Calculated properties

We ran r2SCAN+SOC on N4RuSr4 (space group C2/c) and found that its density of states within about 0.4 eV of the Fermi level is 0.407 states/eV per atom.

When Cr2PdNi3P3 (space group Amm2) is calculated with PBEsol+SOC, the density of states within about 0.4 eV of the Fermi level is 0.694 states/eV per atom, the largest spin moment on one atom is 2.063 μB and the largest orbital moment on one atom, in size is 0.021 μB.

We ran SCAN+rVV10 on Al3GaNbZr (space group R3m) and found that its density of states within about 0.4 eV of the Fermi level is 0.378 states/eV per atom and its energy of mixing from ZrNbAl4 and ZrNbGa4 in the F-43m structure is -38.52 meV/atom.

We ran HSEsol on In4Pd3Pt5 (space group P-1) and found that its density of states within about 0.4 eV of the Fermi level is 0.247 states/eV per atom and its energy of mixing from Pd2In and Pt2In in the C2/m structure is -17.57 meV/atom.

We ran rev-vdW-DF2 on SSe3Ta4Zr4 (space group I4mm) and found that its density of states within about 0.4 eV of the Fermi level is 0.541 states/eV per atom.

We ran LDA on AlCa3O (space group Pm-3m) and found that its density of states within about 0.4 eV of the Fermi level is 0.593 states/eV per atom.

When Ge2MnPdSr (space group F222) is calculated with optB86b-vdW, the density of states within about 0.4 eV of the Fermi level is 0.574 states/eV per atom, the spin polarisation near the Fermi level is 6.74 % and the largest spin moment on one atom is 3.074 μB.

When Al8BaSc3 (space group P3m1) is calculated with LDA, the density of states within about 0.4 eV of the Fermi level is 0.610 states/eV per atom.

We ran LDA on antiperovskite CInSc3 and found that its density of states within about 0.4 eV of the Fermi level is 0.356 states/eV per atom.

When La3YRh4 (space group Cm) is calculated with HSE12+SOC, the density of states within about 0.4 eV of the Fermi level is 0.293 states/eV per atom and the energy of mixing from LaRh and YRh in the Cmcm structure is 6.561 meV/atom.

We ran HLE17 on ordered Mo0.75W0.25Se3 (space group P-1) and found that its density of states within about 0.4 eV of the Fermi level is 0.522 states/eV per atom.

When HfSe3TeW (space group P3m1) is calculated with rVV10, the density of states within about 0.4 eV of the Fermi level is 0.368 states/eV per atom, the shear modulus (Hill average) is 14.12 GPa, the Young's modulus (Hill average) is 37.90 GPa, the elastic constant C11 is 83.66 GPa, the elastic constant C12 is 55.20 GPa and the elastic constant C13 is 13.25 GPa.

When Mg6NiPd4Pt (space group I4/mmm) is calculated with r²SCAN, the density of states within about 0.4 eV of the Fermi level is 0.295 states/eV per atom, the highest zone-centre vibration of the computed cell is 327.6 cm⁻¹ and the energy of mixing from Mg3PtPd2 and Mg3NiPd2 in the P4/mmm structure is -9.102 meV/atom.

We ran r²SCAN on CuRh2RuTa8 (space group I4/mmm) (fixed Zr8CuRuRh2 cell) and found that its density of states within about 0.4 eV of the Fermi level is 1.058 states/eV per atom.

We ran r²SCAN on ordered IrSi0.5Ge1.5 (space group Pm) and found that its density of states within about 0.4 eV of the Fermi level is 0.363 states/eV per atom, its highest zone-centre vibration of the computed cell is 413.0 cm⁻¹ and its energy of mixing from IrGe2 and IrSi2 in the Pnnm structure is -4.100 meV/atom.

We ran GGA-PBEsol on LaCuAl (space group Imm2) and found that its density of states within about 0.4 eV of the Fermi level is 0.692 states/eV per atom, its shear modulus (Hill average) is 24.37 GPa, its Young's modulus (Hill average) is 64.10 GPa, its highest zone-centre vibration of the computed cell is 282.8 cm⁻¹, its Drude plasma energy (mean over directions) is 3.076 eV and its resistivity times mean free path, ρλ (mean over directions) is 19.68 10⁻¹⁶ Ω m².

We ran r2SCAN+SOC on VMo3Cu4Al4 (space group I4mm) (at 16 GPa) and found that its density of states within about 0.4 eV of the Fermi level is 0.445 states/eV per atom.

We ran r²SCAN on ZrMoS4 (space group Pmmn) and found that its density of states within about 0.4 eV of the Fermi level is 0.539 states/eV per atom.

When Pd9TaV2 (space group P-3m1) is calculated with PBEsol+SOC, the density of states within about 0.4 eV of the Fermi level is 0.793 states/eV per atom, the largest spin moment on one atom is 1.741 μB and the largest orbital moment on one atom, in size is 0.017 μB.

When AlB2-type vanadium diboride (space group P6/mmm) is calculated with r2SCAN+SOC, the density of states within about 0.4 eV of the Fermi level is 0.370 states/eV per atom.

When Al6Nb2Ni3Rh (space group I4mm) (at p = 10 GPa) is calculated with GGA-PBEsol, the density of states within about 0.4 eV of the Fermi level is 0.456 states/eV per atom.

When HfN6Ti3Zr2 (space group C2/m) is calculated with GGA-PBEsol (remark: doubtful: it relaxed to a cell whose proportions differ from the given one's by over 8%), the density of states within about 0.4 eV of the Fermi level is 0.382 states/eV per atom, the shear modulus (Hill average) is 172.1 GPa, the Young's modulus (Hill average) is 427.8 GPa, the highest zone-centre vibration of the computed cell is 555.3 cm⁻¹, the energy of mixing from HfTiN2 and ZrTiN2 in the R-3m structure is -0.208 meV/atom and the Poisson's ratio (Hill average) is 0.243.

We ran r2SCAN-L on Zr3Ru6Sn2Ge (space group Immm) and found that its density of states within about 0.4 eV of the Fermi level is 0.246 states/eV per atom.

We ran AM05 on CdIr3Sr6Zn2 (space group Cm) and found that its density of states within about 0.4 eV of the Fermi level is 0.595 states/eV per atom.

We ran GGA-PBEsol on Al6Co4NbTa (space group I4/mmm) and found that its density of states within about 0.4 eV of the Fermi level is 0.523 states/eV per atom, its shear modulus (Hill average) is 104.3 GPa, its Young's modulus (Hill average) is 262.0 GPa, its elastic constant C11 is 302.8 GPa, its elastic constant C12 is 117.7 GPa and its elastic constant C13 is 130.9 GPa.

We ran HSE06 on Zr2AgIn (space group Cmmm) and found that its density of states within about 0.4 eV of the Fermi level is 0.645 states/eV per atom.

We ran LDA on Al9LaSr2 (space group R-3m) and found that its density of states within about 0.4 eV of the Fermi level is 0.464 states/eV per atom.

When Sr2CuPdAl6 (space group Amm2) is calculated with LDA (VWN), the density of states within about 0.4 eV of the Fermi level is 0.421 states/eV per atom.

We ran r2SCAN+rVV10 on AlLaYZn (space group Imm2) and found that its density of states within about 0.4 eV of the Fermi level is 0.689 states/eV per atom.

When AlZr4 (space group I4/m) is calculated with optB88-vdW, the density of states within about 0.4 eV of the Fermi level is 1.174 states/eV per atom.

When CSi5Y8 (space group I-4) ((001) plane strained biaxially by +2.4%, remaining dimensions unchanged) is calculated with WC, the density of states within about 0.4 eV of the Fermi level is 0.432 states/eV per atom.

When InPd (space group Pm-3m) is calculated with GGA-PBEsol, the density of states within about 0.4 eV of the Fermi level is 0.347 states/eV per atom, the shear modulus (Hill average) is 33.48 GPa, the Young's modulus (Hill average) is 92.87 GPa, the elastic constant C11 is 157.1 GPa, the elastic constant C12 is 127.2 GPa and the elastic constant C44 is 56.87 GPa.